First-principles data

Within HSE06, the point defect N$_{\mathrm{i}}$ in α-Al$_2$O$_3$ (charge 0, spin 1/2, about C1 symmetry, nucleus: O with 1 N at 1.31 Å and 1 Al at 1.72 Å, 1.31 Å from the atom with the most spin) is found to have a PAW-sphere p spin population of the atom of 0.317 electrons.
Within HSE06, F on O's site next to interstitial H in α-quartz SiO2 (space group P3221) (charge -1, spin 1/2, about C1 symmetry, nucleus: O with 2 Si at 1.60 to 1.66 Å, 1.66 Å from the atom with the most spin) (remark: this charge is never the stable one) is found to have a PAW-sphere p spin population of the atom of 0.060 electrons.
Within HSE06, the (V$_{\mathrm{Hf}}$–V$_{\mathrm{O}}$) defect complex in m-HfO$_2$ (charge -1, spin 1/2, on the O site with 3 Hf at a mean 2.08 Å, about C1 symmetry, nucleus: O with 3 Hf at 2.05 to 2.15 Å, 2.59 Å from the atom with the most spin) (remark: this charge is never the stable one) is found to have a PAW-sphere p spin population of the atom of 0.037 electrons.